{"formula": "Ag2ZnSiTe3S", "sg": "Cm, no. 8", "xc": "HSE06", "atomic volume [Å³ per atom]": 27.7}
{"formula": "Ba2InO", "sg": "Cmcm", "xc": "r²SCAN+rVV10", "atomic volume [Å³ per atom]": 28.7}